Computed values

Q: What does HSE06 hybrid DFT give for aluminum-site beryllium adjacent to aluminum-site scandium in 2H-aluminium nitride (charge 0, spin 1/2, about C1 symmetry, nucleus: Al with 4 N at 1.87 to 1.90 Å, 1.88 Å from the atom with the most spin, the higher in isotropic coupling's size of 2 such)?
A: The ²⁷Al CQ is 5.00 MHz, the nuclear quadrupole coupling asymmetry η is 0.28, the Voronoi spin population of the atom is -0.002 electrons, the s-orbital spin population in the atom's PAW sphere is -0.003 electrons, the p-projected spin magnetization within the atom's PAW sphere is -0.005 electrons and the d-projected spin magnetization within the atom's PAW sphere is 0.004 electrons.